Relaxed structures from a DFT study of Cr on Si's site at the Si core of the basal 30° Shockley partial in SiC (P63mc)

They can include metastable forms and reference structures, such as a clean host or a free molecule. Learned potentials proposed many of the starting structures, and made any amorphous part.

The defect in the dipole's cell (C448CrSi447, charge +1, net moment 1 μB), relaxed in r2SCAN:
896
Lattice="19.1785 -20.1684 -0.681 18.2296 20.1684 0.7312 0 0 12.3107" pbc="T T T"
Si 11.869 0.265 0.047
Si 17.145 0.312 0.033
Si 20.814 -2.2 0.133
C 15.396 -0.33 0.088
C 17.271 -17.956 0.19
Si 20.837 -17.332 0.194
C 20.888 -15.442 0.248
C 20.895 -5.353 0.241
Si 19.102 -4.729 0.229
C 19.051 -2.834 0.159
C 24.414 -2.8 0.174
Si 15.49 -2.219 0.194
Si 26.186 -2.159 0.19
C 15.554 -15.433 0.285
Si 19.115 -14.808 0.259
C 19.141 -12.913 0.29
C 24.501 -12.927 0.313
Si 15.586 -12.286 0.325
Si 20.926 -12.29 0.29
C 15.592 -10.403 0.325
C 20.931 -10.398 0.301
Si 17.369 -9.772 0.302
Si 22.713 -9.765 0.322
C 17.361 -7.879 0.284
C 22.705 -7.862 0.315
Si 15.582 -7.26 0.299
Si 20.916 -7.245 0.282
C 15.562 -5.376 0.272
C 26.271 -5.312 0.346
Si 13.781 -4.755 0.312
Si 24.465 -4.703 0.272
C 13.742 -2.863 0.276
Si 10.25 -2.318 0.337
C 13.806 -12.903 0.365
C 10.257 -10.391 0.428
C 26.287 -10.404 0.382
Si 12.037 -9.773 0.376
Si 28.07 -9.772 0.449
C 12.033 -7.893 0.357
Si 10.253 -7.285 0.418
Si 26.28 -7.223 0.385
C 10.249 -5.414 0.422
C 28.065 -7.856 0.474
Si 8.479 -4.784 0.496
Si 29.899 -4.721 0.526
C 8.486 -2.906 0.535
C 29.961 -2.832 0.545
C 31.677 -5.356 0.594
Si 4.999 -2.221 0.65
Si 8.667 0.248 0.592
C 3.22 -2.845 0.665
Si 31.765 -2.191 0.69
C 5.074 -0.327 0.748
C 31.876 -0.298 0.831
Si 3.326 0.312 0.776
Si 35.425 0.322 0.835
Si 30.147 0.345 0.904
C 3.426 2.203 0.872
Si 7.051 2.787 0.937
C 8.848 2.115 0.989
C 30.208 2.24 1.025
Si 33.746 2.849 0.96
C 7.09 4.685 0.995
Si 5.304 5.337 0.963
Si 7.112 7.858 1.039
Si 28.493 2.966 1.15
Si 10.698 5.296 1.122
Si 32.021 5.378 1.07
C 10.69 7.212 1.123
C 28.488 4.816 1.167
Si 26.708 5.422 1.246
C 26.709 7.296 1.235
Si 12.473 7.852 1.205
Si 28.487 7.907 1.174
C 12.465 9.754 1.215
Si 24.926 10.4 1.229
C 24.929 12.28 1.224
Si 12.475 12.916 1.246
C 24.994 2.257 1.325
C 12.498 4.684 1.259
C 23.182 4.754 1.326
Si 16.076 5.35 1.328
Si 21.401 5.375 1.345
C 16.053 7.246 1.284
C 21.384 7.265 1.311
Si 17.828 7.876 1.305
Si 23.153 7.898 1.286
C 17.818 9.765 1.293
C 23.15 9.776 1.267
Si 14.25 10.388 1.261
Si 19.597 10.399 1.293
C 14.254 12.289 1.281
C 19.604 12.292 1.3
Si 17.829 12.914 1.308
Si 23.159 12.909 1.27
C 17.854 14.805 1.338
C 23.174 14.791 1.301
Si 16.084 15.437 1.337
Si 21.411 15.431 1.337
C 14.341 2.19 1.423
C 19.707 2.216 1.431
Si 12.524 2.786 1.354
Si 17.916 2.838 1.429
Si 23.214 2.871 1.378
C 17.866 4.726 1.36
C 16.135 17.334 1.398
Si 17.927 17.964 1.415
C 23.349 -0.298 1.535
Si 19.805 0.321 1.538
Si 25.066 0.368 1.457
C 18.003 19.859 1.494
C 18.06 -0.322 1.577
Si 14.452 0.298 1.601
C 19.932 -17.959 1.719
Si 18.17 -17.327 1.738
C 16.393 -2.846 1.733
C 21.727 -2.822 1.695
Si 18.148 -2.21 1.687
Si 23.494 -2.186 1.689
C 12.663 -0.352 1.695
C 18.216 -15.439 1.792
Si 16.449 -14.803 1.823
Si 21.793 -14.815 1.796
C 21.819 -12.916 1.827
Si 18.253 -12.289 1.834
Si 23.606 -12.295 1.849
C 18.259 -10.401 1.839
Si 20.038 -9.768 1.837
C 14.694 -7.881 1.847
C 20.03 -7.872 1.823
Si 18.246 -7.253 1.816
C 18.224 -5.365 1.78
C 23.579 -5.335 1.816
Si 16.44 -4.739 1.793
Si 21.778 -4.72 1.774
C 27.108 -2.761 1.781
Si 12.828 -2.234 1.808
C 16.471 -12.912 1.854
Si 12.925 -12.273 1.914
C 12.927 -10.398 1.907
C 23.609 -10.397 1.867
Si 14.702 -9.77 1.867
Si 25.392 -9.764 1.912
C 25.385 -7.851 1.917
Si 12.913 -7.265 1.883
Si 23.595 -7.234 1.858
C 12.894 -5.38 1.867
Si 11.113 -4.758 1.944
Si 27.166 -4.674 1.893
Si 9.364 -9.773 1.976
C 9.362 -7.899 1.962
Si 7.589 -7.275 2.023
Si 28.964 -7.227 2.032
C 7.598 -5.401 2.045
C 28.97 -5.303 2.046
C 11.067 -2.832 1.951
Si 5.839 -4.75 2.105
Si 7.665 -2.259 2.117
Cr 29.016 -2.221 2.129
Si 32.585 -4.724 2.157
C 5.876 -2.856 2.163
C 32.638 -2.823 2.226
Si 2.35 -2.209 2.215
C 7.827 -0.367 2.195
Si 34.44 -2.202 2.264
C 2.42 -0.314 2.292
Si 0.669 0.319 2.315
Si 6.026 0.287 2.277
C 29.248 -0.27 2.442
C 34.52 -0.305 2.362
Si 32.767 0.335 2.397
C 6.126 2.175 2.444
Si 4.345 2.82 2.429
Si 27.616 0.543 2.488
C 32.848 2.222 2.494
C 4.395 4.713 2.486
Si 9.781 2.727 2.619
Si 31.101 2.868 2.567
C 9.792 4.646 2.625
C 31.126 4.751 2.614
Si 8.001 5.308 2.558
C 8.008 7.221 2.583
C 27.608 2.358 2.708
Si 29.372 5.42 2.696
C 29.376 7.294 2.704
Si 9.793 7.848 2.651
C 9.787 9.755 2.678
Si 11.569 10.391 2.744
Si 25.836 2.927 2.837
C 25.826 4.792 2.804
Si 13.395 5.329 2.8
Si 24.05 5.401 2.849
C 13.376 7.231 2.76
C 24.043 7.282 2.823
Si 15.154 7.865 2.811
Si 20.492 7.886 2.848
Si 25.817 7.906 2.78
C 15.144 9.759 2.806
C 20.486 9.771 2.83
C 25.815 9.777 2.76
Si 16.926 10.394 2.829
Si 22.262 10.403 2.811
C 11.568 12.302 2.77
C 16.932 12.291 2.842
C 22.268 12.29 2.812
Si 15.154 12.914 2.829
Si 20.496 12.915 2.839
C 11.607 2.136 2.897
C 22.355 2.23 2.936
C 15.192 4.714 2.868
C 20.527 4.736 2.896
Si 18.744 5.362 2.892
C 18.721 7.255 2.851
C 15.18 14.808 2.86
C 20.517 14.801 2.87
Si 18.751 15.435 2.887
C 18.797 17.33 2.944
C 26.042 -0.252 3.016
C 17.038 2.206 2.977
Si 15.239 2.824 2.951
Si 20.573 2.849 2.956
C 15.404 -0.334 3.133
C 20.7 -0.312 3.096
Si 17.149 0.311 3.09
Si 22.442 0.337 3.054
C 19.048 -2.834 3.24
Si 20.81 -2.2 3.215
C 17.271 -17.956 3.267
Si 20.838 -17.333 3.27
C 20.888 -15.442 3.325
Si 19.115 -14.808 3.336
C 15.562 -5.376 3.346
C 20.894 -5.354 3.32
Si 19.101 -4.73 3.308
C 13.742 -2.867 3.333
C 24.435 -2.79 3.266
Si 15.491 -2.222 3.259
Si 26.222 -2.136 3.281
Si 11.792 0.255 3.296
C 15.553 -15.433 3.362
C 13.806 -12.903 3.442
C 19.141 -12.913 3.368
C 24.499 -12.924 3.39
Si 15.587 -12.286 3.401
Si 20.926 -12.29 3.368
C 15.592 -10.403 3.4
C 20.931 -10.398 3.379
Si 17.369 -9.772 3.378
Si 22.713 -9.765 3.4
C 12.033 -7.893 3.434
C 17.361 -7.879 3.36
C 22.704 -7.863 3.393
Si 15.582 -7.261 3.376
Si 20.916 -7.246 3.361
C 26.276 -5.306 3.433
Si 13.782 -4.758 3.384
Si 24.472 -4.696 3.354
C 10.256 -10.39 3.506
C 26.287 -10.404 3.46
Si 12.037 -9.773 3.452
Si 28.07 -9.77 3.526
Si 10.253 -7.286 3.486
Si 26.281 -7.219 3.467
C 10.248 -5.416 3.492
C 28.065 -7.854 3.551
Si 8.476 -4.79 3.585
Si 29.901 -4.697 3.626
C 8.474 -2.917 3.646
Si 10.229 -2.316 3.598
C 31.675 -5.348 3.671
C 3.221 -2.844 3.737
C 29.981 -2.8 3.741
Si 5.001 -2.221 3.719
Si 31.771 -2.18 3.778
C 5.083 -0.327 3.792
Si 3.33 0.312 3.833
Si 8.594 0.262 3.841
C 31.854 -0.286 3.924
Si 35.426 0.323 3.913
C 3.428 2.202 3.947
Si 30.106 0.376 4.015
Si 7.037 2.802 4.022
Si 33.745 2.85 4.038
Si 5.3 5.342 4.042
C 8.813 2.138 4.085
C 30.205 2.253 4.112
C 7.082 4.695 4.074
Si 32.022 5.379 4.147
Si 7.111 7.858 4.117
C 10.218 -0.507 4.16
Si 28.478 2.937 4.24
C 28.483 4.803 4.245
Si 10.7 5.296 4.196
C 10.691 7.212 4.199
C 12.504 4.688 4.33
Si 26.709 5.42 4.324
C 26.709 7.295 4.312
Si 12.473 7.852 4.282
Si 28.487 7.909 4.252
C 12.465 9.754 4.292
C 23.15 9.777 4.344
Si 14.249 10.389 4.338
Si 24.926 10.401 4.306
C 24.929 12.282 4.3
Si 12.473 12.922 4.324
Si 23.159 12.91 4.346
C 24.994 2.262 4.399
Si 12.537 2.796 4.426
C 17.864 4.725 4.438
C 23.181 4.755 4.403
Si 16.075 5.348 4.407
Si 21.401 5.376 4.423
C 16.052 7.245 4.362
C 21.384 7.266 4.389
Si 17.827 7.876 4.383
Si 23.152 7.899 4.364
C 17.818 9.765 4.37
Si 19.597 10.399 4.371
C 14.253 12.292 4.358
C 19.604 12.292 4.378
Si 17.829 12.915 4.386
C 17.854 14.805 4.416
C 23.175 14.792 4.374
Si 16.084 15.438 4.415
Si 21.411 15.431 4.412
Si 25.095 0.374 4.522
C 14.358 2.191 4.496
C 19.704 2.215 4.511
Si 17.913 2.836 4.508
Si 23.217 2.87 4.454
C 16.136 17.334 4.476
Si 17.927 17.964 4.493
C 23.357 -0.29 4.597
Si 19.795 0.32 4.618
C 18.003 19.859 4.572
C 18.042 -0.32 4.657
Si 14.537 0.298 4.664
C 19.935 -17.96 4.796
Si 18.171 -17.328 4.815
C 16.382 -2.843 4.811
C 21.729 -2.821 4.772
Si 18.14 -2.209 4.765
Si 23.496 -2.177 4.767
C 12.848 -0.367 4.752
C 18.216 -15.439 4.87
Si 16.449 -14.803 4.901
Si 21.79 -14.811 4.875
C 16.47 -12.911 4.932
C 21.817 -12.914 4.905
Si 18.253 -12.289 4.912
Si 23.606 -12.295 4.928
C 18.259 -10.401 4.917
C 23.609 -10.397 4.945
Si 14.707 -9.776 4.944
Si 20.038 -9.769 4.915
C 14.705 -7.894 4.924
C 20.028 -7.872 4.901
Si 18.244 -7.253 4.893
Si 23.595 -7.234 4.935
C 12.927 -5.419 4.944
C 18.221 -5.364 4.858
C 23.579 -5.336 4.892
Si 16.434 -4.738 4.871
Si 21.779 -4.719 4.851
C 27.2 -2.731 4.888
Si 12.873 -2.261 4.882
Si 12.925 -12.272 4.991
C 12.928 -10.396 4.984
Si 25.393 -9.763 4.99
C 9.365 -7.891 5.041
C 25.386 -7.85 4.995
Si 12.93 -7.285 4.961
Si 11.154 -4.837 5.018
Si 27.188 -4.664 4.976
C 11.167 -3.009 5.021
Si 9.366 -9.769 5.054
Si 7.588 -7.277 5.102
Si 28.965 -7.228 5.108
C 7.59 -5.405 5.126
C 28.973 -5.319 5.124
Si 5.829 -4.756 5.184
Si 32.587 -4.722 5.235
C 5.844 -2.87 5.243
Si 7.602 -2.251 5.199
Si 29.027 -2.14 5.226
C 32.65 -2.824 5.307
Si 2.357 -2.209 5.293
Si 34.444 -2.2 5.343
C 7.615 -0.358 5.295
C 2.438 -0.313 5.369
C 34.526 -0.304 5.436
Si 0.677 0.318 5.392
Si 5.929 0.303 5.368
C 29.159 -0.254 5.511
Si 32.776 0.337 5.47
C 6.101 2.188 5.524
Si 4.335 2.832 5.509
C 32.849 2.224 5.572
Si 31.103 2.873 5.645
C 4.388 4.721 5.564
Si 8.003 5.309 5.635
Si 9.8 2.74 5.687
C 9.797 4.653 5.702
C 31.127 4.756 5.693
C 8.008 7.222 5.661
Si 9.793 7.847 5.729
C 27.589 2.374 5.783
Si 29.373 5.425 5.766
C 13.374 7.229 5.838
C 29.377 7.297 5.779
C 9.787 9.755 5.755
C 25.816 9.78 5.837
Si 11.57 10.391 5.822
C 11.569 12.301 5.847
C 10.245 -0.515 5.9
Si 25.834 2.934 5.908
C 15.19 4.713 5.949
C 25.821 4.799 5.882
Si 13.393 5.325 5.88
Si 24.048 5.404 5.927
C 18.722 7.255 5.929
C 24.042 7.285 5.901
Si 15.154 7.865 5.889
Si 20.493 7.886 5.925
Si 25.816 7.907 5.857
C 15.144 9.759 5.884
C 20.486 9.771 5.908
Si 16.926 10.394 5.907
Si 22.262 10.404 5.888
C 16.932 12.291 5.919
C 22.269 12.292 5.889
Si 15.154 12.914 5.907
Si 20.497 12.916 5.917
C 15.18 14.808 5.938
C 20.519 14.802 5.947
C 11.638 2.154 5.956
C 22.359 2.23 6.014
Si 15.235 2.823 6.032
Si 20.575 2.849 6.034
C 20.528 4.736 5.974
Si 18.745 5.362 5.969
Si 18.752 15.436 5.965
C 18.8 17.331 6.022
C 25.95 -0.285 6.059
Si 22.451 0.337 6.123
Si 27.588 0.558 6.14
C 17.036 2.206 6.06
C 15.396 -0.33 6.244
C 20.706 -0.312 6.171
Si 11.869 0.265 6.203
Si 17.145 0.312 6.189
C 17.271 -17.956 6.345
Si 20.837 -17.332 6.35
C 19.049 -2.834 6.315
C 24.431 -2.801 6.339
Si 15.49 -2.219 6.349
Si 20.812 -2.201 6.29
Si 26.206 -2.143 6.35
C 15.553 -15.433 6.44
C 20.887 -15.442 6.403
Si 19.115 -14.808 6.414
C 19.141 -12.913 6.445
Si 20.926 -12.29 6.446
C 17.361 -7.879 6.439
Si 20.916 -7.246 6.438
C 15.561 -5.375 6.427
C 20.894 -5.354 6.397
Si 19.102 -4.73 6.384
Si 24.47 -4.7 6.431
C 13.742 -2.863 6.432
C 13.806 -12.902 6.521
C 24.502 -12.927 6.468
Si 15.586 -12.286 6.48
C 15.592 -10.403 6.48
C 20.931 -10.398 6.457
C 26.288 -10.404 6.537
Si 12.037 -9.773 6.532
Si 17.369 -9.771 6.457
Si 22.713 -9.765 6.477
C 12.033 -7.892 6.512
C 22.704 -7.862 6.47
Si 15.581 -7.26 6.454
Si 26.283 -7.216 6.544
C 26.279 -5.3 6.508
Si 13.781 -4.755 6.467
Si 10.25 -2.318 6.493
C 10.257 -10.391 6.584
Si 28.07 -9.771 6.604
C 28.066 -7.855 6.628
Si 10.253 -7.285 6.573
C 10.249 -5.414 6.577
C 31.673 -5.348 6.748
Si 8.479 -4.784 6.651
Si 29.896 -4.699 6.694
C 8.486 -2.907 6.691
Si 8.667 0.248 6.747
C 3.22 -2.845 6.82
C 29.941 -2.798 6.761
Si 4.999 -2.222 6.805
Si 31.759 -2.191 6.844
C 5.074 -0.327 6.903
Si 3.326 0.312 6.931
C 31.88 -0.294 6.988
Si 35.424 0.323 6.99
C 3.426 2.203 7.028
Si 30.148 0.351 7.063
C 8.848 2.115 7.144
Si 7.051 2.787 7.093
Si 33.745 2.849 7.116
Si 5.304 5.337 7.119
C 30.203 2.246 7.181
C 7.09 4.685 7.15
Si 32.021 5.379 7.226
Si 7.112 7.858 7.194
Si 28.483 2.976 7.301
C 28.49 4.828 7.321
Si 10.698 5.296 7.277
C 10.69 7.212 7.278
Si 28.487 7.907 7.33
C 12.498 4.684 7.414
Si 26.709 5.425 7.399
C 16.053 7.246 7.439
C 26.708 7.298 7.39
Si 12.473 7.852 7.36
Si 23.153 7.899 7.442
C 12.465 9.754 7.37
C 17.818 9.765 7.448
C 23.15 9.777 7.423
Si 14.249 10.389 7.416
Si 19.597 10.399 7.448
Si 24.926 10.401 7.384
C 14.253 12.292 7.436
C 24.929 12.28 7.379
Si 12.473 12.922 7.401
Si 23.159 12.909 7.426
C 24.999 2.253 7.478
Si 12.524 2.786 7.51
Si 23.221 2.868 7.533
C 17.866 4.726 7.516
C 23.182 4.753 7.481
Si 16.077 5.35 7.484
Si 21.402 5.374 7.501
C 21.384 7.265 7.467
Si 17.828 7.876 7.46
C 19.604 12.292 7.455
Si 17.828 12.915 7.463
C 17.854 14.805 7.494
C 23.174 14.791 7.456
Si 16.084 15.438 7.493
Si 21.411 15.431 7.492
Si 25.07 0.355 7.604
C 14.341 2.19 7.579
C 19.707 2.216 7.588
Si 17.917 2.838 7.585
C 16.137 17.335 7.555
Si 17.927 17.964 7.572
C 18.003 19.86 7.648
C 18.061 -0.322 7.734
C 23.344 -0.298 7.689
Si 19.806 0.321 7.695
C 21.728 -2.823 7.85
Si 18.147 -2.21 7.842
Si 23.496 -2.185 7.844
Si 14.452 0.298 7.757
C 19.932 -17.959 7.874
Si 18.17 -17.327 7.893
C 18.216 -15.439 7.948
C 18.224 -5.365 7.935
Si 16.439 -4.739 7.948
Si 21.778 -4.72 7.929
C 16.393 -2.846 7.888
C 12.663 -0.352 7.85
Si 16.449 -14.803 7.979
Si 21.793 -14.815 7.952
C 16.471 -12.912 8.01
C 21.819 -12.916 7.983
Si 18.253 -12.289 7.989
Si 23.606 -12.295 8.004
C 18.259 -10.402 7.994
C 23.609 -10.397 8.022
Si 14.703 -9.77 8.022
Si 20.038 -9.769 7.992
C 14.694 -7.881 8.002
C 20.029 -7.872 7.978
Si 12.913 -7.265 8.039
Si 18.246 -7.253 7.971
Si 23.595 -7.234 8.013
C 12.894 -5.38 8.023
C 23.579 -5.336 7.971
C 27.205 -2.721 7.966
Si 12.828 -2.234 7.963
Si 12.925 -12.273 8.07
C 12.927 -10.398 8.062
Si 9.364 -9.774 8.132
Si 25.393 -9.763 8.066
C 9.362 -7.899 8.118
C 25.386 -7.85 8.071
Si 11.113 -4.758 8.099
Si 27.189 -4.66 8.053
C 11.067 -2.832 8.106
Si 7.589 -7.276 8.178
Si 28.965 -7.228 8.185
C 7.598 -5.401 8.201
C 28.974 -5.318 8.2
Si 5.839 -4.75 8.261
Si 32.583 -4.724 8.312
C 5.876 -2.856 8.319
Si 7.665 -2.259 8.272
Si 29.048 -2.162 8.292
C 32.634 -2.824 8.381
Si 2.35 -2.208 8.37
Si 34.436 -2.201 8.42
C 7.827 -0.367 8.35
C 2.42 -0.314 8.448
Si 6.026 0.287 8.432
C 34.523 -0.306 8.518
Si 0.669 0.319 8.47
Si 27.636 0.551 8.514
C 29.273 -0.292 8.603
Si 32.77 0.331 8.552
C 6.126 2.175 8.599
C 32.848 2.22 8.65
Si 4.345 2.819 8.584
C 4.395 4.713 8.642
Si 31.1 2.867 8.719
Si 8.001 5.308 8.713
C 8.008 7.221 8.738
Si 9.781 2.727 8.775
C 9.792 4.646 8.78
C 31.126 4.751 8.771
Si 9.793 7.848 8.806
C 9.787 9.755 8.832
C 27.621 2.368 8.866
Si 29.373 5.421 8.851
C 13.376 7.231 8.915
C 29.376 7.295 8.861
Si 25.817 7.906 8.935
C 25.815 9.777 8.916
Si 11.569 10.391 8.899
C 11.569 12.301 8.925
Si 25.852 2.924 8.984
C 15.192 4.714 9.024
C 25.828 4.792 8.957
Si 13.395 5.329 8.955
Si 18.744 5.361 9.047
Si 24.053 5.4 9.003
C 18.722 7.255 9.006
C 24.043 7.282 8.979
Si 15.154 7.866 8.966
Si 20.493 7.885 9.003
C 15.144 9.759 8.961
C 20.486 9.77 8.986
Si 16.926 10.394 8.984
Si 22.262 10.403 8.966
C 16.932 12.291 8.997
C 22.268 12.29 8.967
Si 15.154 12.914 8.984
Si 20.496 12.915 8.995
C 15.179 14.808 9.015
C 20.517 14.801 9.025
Si 18.751 15.436 9.042
C 11.607 2.136 9.052
C 17.038 2.206 9.133
C 22.359 2.23 9.092
Si 15.239 2.824 9.107
Si 20.575 2.849 9.112
C 20.528 4.736 9.052
C 18.797 17.33 9.1
C 26.06 -0.247 9.163
Si 17.149 0.311 9.246
Si 22.449 0.337 9.209
C 15.405 -0.334 9.288
C 20.705 -0.312 9.255
C 17.271 -17.956 9.423
Si 20.838 -17.333 9.425
C 19.048 -2.834 9.394
C 24.444 -2.789 9.414
Si 15.49 -2.222 9.414
Si 20.81 -2.201 9.368
Si 26.229 -2.126 9.43
C 15.554 -15.434 9.518
C 20.888 -15.442 9.481
Si 19.115 -14.808 9.491
C 19.141 -12.914 9.523
C 24.499 -12.924 9.545
Si 20.926 -12.29 9.523
C 20.931 -10.399 9.534
Si 17.369 -9.772 9.534
C 17.361 -7.879 9.515
C 22.703 -7.864 9.548
Si 15.582 -7.261 9.531
Si 20.916 -7.246 9.516
C 15.562 -5.376 9.502
C 20.894 -5.354 9.475
Si 13.782 -4.758 9.54
Si 19.101 -4.73 9.463
Si 24.475 -4.695 9.506
C 13.742 -2.867 9.488
Si 11.792 0.255 9.451
C 13.806 -12.903 9.598
Si 15.586 -12.286 9.556
C 15.592 -10.403 9.555
C 26.287 -10.405 9.614
Si 12.037 -9.773 9.608
Si 22.713 -9.766 9.554
C 12.033 -7.893 9.589
Si 10.253 -7.286 9.641
Si 26.283 -7.218 9.619
C 10.248 -5.416 9.648
C 26.28 -5.302 9.583
C 10.257 -10.39 9.662
Si 28.07 -9.772 9.68
C 28.065 -7.858 9.704
Si 8.476 -4.79 9.74
C 31.672 -5.35 9.827
Si 29.894 -4.707 9.773
C 8.474 -2.917 9.802
C 29.934 -2.806 9.837
Si 10.229 -2.316 9.753
C 3.221 -2.844 9.892
Si 5.001 -2.221 9.874
Si 31.752 -2.191 9.926
C 5.083 -0.327 9.947
Si 3.33 0.312 9.989
Si 8.594 0.262 9.996
C 31.865 -0.295 10.083
Si 35.427 0.322 10.069
Si 30.121 0.356 10.142
C 3.428 2.202 10.102
C 8.813 2.138 10.241
Si 7.037 2.802 10.178
Si 33.745 2.848 10.192
C 7.082 4.695 10.23
Si 5.3 5.342 10.197
C 10.218 -0.507 10.316
C 30.21 2.24 10.264
Si 32.022 5.378 10.302
Si 7.111 7.858 10.272
Si 28.488 2.933 10.38
C 28.486 4.801 10.405
Si 10.7 5.296 10.351
C 10.691 7.212 10.354
Si 12.473 7.851 10.438
Si 28.487 7.908 10.408
C 12.465 9.753 10.447
C 12.503 4.688 10.485
Si 26.712 5.418 10.477
C 16.052 7.245 10.517
C 21.384 7.265 10.544
C 26.71 7.293 10.468
Si 17.827 7.876 10.538
Si 23.153 7.898 10.519
C 17.818 9.765 10.525
C 23.15 9.776 10.5
Si 14.249 10.389 10.494
Si 19.596 10.399 10.526
Si 24.926 10.401 10.461
C 14.253 12.291 10.514
C 19.604 12.292 10.533
C 24.929 12.281 10.456
Si 12.473 12.92 10.479
Si 17.828 12.915 10.541
Si 23.159 12.91 10.501
C 23.175 14.792 10.529
C 25.002 2.265 10.553
Si 12.537 2.796 10.581
Si 23.221 2.87 10.608
C 17.865 4.725 10.594
C 23.183 4.754 10.559
Si 16.075 5.348 10.562
Si 21.403 5.375 10.578
C 17.854 14.805 10.572
Si 16.084 15.437 10.57
Si 21.411 15.431 10.567
C 16.135 17.333 10.631
Si 17.926 17.964 10.649
Si 25.116 0.382 10.662
C 14.358 2.191 10.651
C 19.705 2.215 10.666
Si 17.914 2.836 10.663
C 18.004 19.859 10.728
C 18.043 -0.32 10.813
C 23.377 -0.29 10.759
Si 14.537 0.298 10.819
Si 19.797 0.32 10.774
C 21.729 -2.82 10.923
Si 18.141 -2.209 10.92
Si 23.496 -2.18 10.912
C 12.848 -0.367 10.907
C 19.935 -17.96 10.952
Si 18.171 -17.329 10.971
C 18.217 -15.439 11.026
Si 21.79 -14.812 11.03
Si 18.244 -7.253 11.049
C 18.221 -5.364 11.013
C 23.579 -5.337 11.044
Si 16.435 -4.737 11.026
Si 21.779 -4.719 11.004
C 16.382 -2.842 10.967
C 27.187 -2.734 11.044
Si 12.873 -2.261 11.037
Si 16.449 -14.803 11.056
C 16.471 -12.911 11.088
C 21.817 -12.914 11.061
Si 12.925 -12.273 11.147
Si 18.253 -12.289 11.067
Si 23.606 -12.296 11.083
C 12.928 -10.397 11.14
C 18.259 -10.401 11.072
C 23.609 -10.398 11.1
Si 14.707 -9.776 11.1
Si 20.038 -9.769 11.07
Si 25.392 -9.765 11.143
C 14.705 -7.894 11.08
C 20.028 -7.872 11.056
C 25.385 -7.852 11.147
Si 12.93 -7.286 11.116
Si 23.595 -7.235 11.088
C 12.927 -5.419 11.1
Si 27.183 -4.669 11.129
Si 9.365 -9.77 11.209
C 9.365 -7.891 11.196
Si 11.154 -4.837 11.173
C 11.167 -3.009 11.176
Si 7.588 -7.277 11.257
Si 28.963 -7.234 11.261
C 7.59 -5.405 11.281
C 28.969 -5.328 11.275
Si 5.829 -4.756 11.339
Si 32.586 -4.727 11.389
C 5.844 -2.87 11.398
Si 7.603 -2.251 11.354
Si 2.357 -2.209 11.448
Si 29.01 -2.161 11.357
C 32.64 -2.829 11.455
Si 34.44 -2.202 11.496
C 7.615 -0.358 11.451
C 2.439 -0.313 11.524
Si 0.677 0.318 11.547
Si 5.929 0.303 11.523
C 29.168 -0.271 11.649
C 34.528 -0.306 11.594
Si 32.78 0.333 11.621
C 6.101 2.188 11.68
C 32.852 2.221 11.727
Si 4.335 2.832 11.664
C 4.388 4.721 11.72
Si 9.8 2.74 11.842
Si 31.106 2.867 11.794
C 31.128 4.751 11.848
Si 8.003 5.309 11.79
C 8.008 7.221 11.816
C 27.596 2.358 11.943
C 9.797 4.653 11.857
Si 29.374 5.421 11.922
C 29.377 7.294 11.936
Si 9.793 7.847 11.884
C 9.787 9.755 11.91
C 25.825 4.794 12.038
Si 13.393 5.325 12.036
C 13.374 7.229 11.994
Si 15.154 7.864 12.044
Si 25.817 7.906 12.012
C 15.144 9.758 12.039
C 25.816 9.779 11.993
Si 11.57 10.389 11.977
Si 22.262 10.404 12.043
C 11.569 12.299 12.003
C 22.269 12.292 12.044
C 10.245 -0.515 12.055
C 11.638 2.154 12.111
Si 25.831 2.932 12.066
C 15.19 4.713 12.104
C 20.529 4.736 12.129
Si 18.745 5.362 12.124
Si 24.049 5.402 12.082
C 18.722 7.255 12.084
C 24.043 7.283 12.056
Si 20.493 7.886 12.08
C 20.486 9.771 12.063
Si 16.926 10.393 12.062
C 16.932 12.29 12.075
Si 15.154 12.913 12.062
Si 20.496 12.915 12.072
C 15.18 14.807 12.093
C 20.519 14.802 12.103
Si 18.752 15.436 12.12
Si 27.616 0.549 12.182
C 17.036 2.206 12.215
C 22.361 2.23 12.168
Si 15.235 2.823 12.187
Si 20.575 2.849 12.188
C 18.8 17.331 12.177
C 20.711 -0.311 12.326
C 25.985 -0.278 12.25
Si 22.456 0.338 12.278
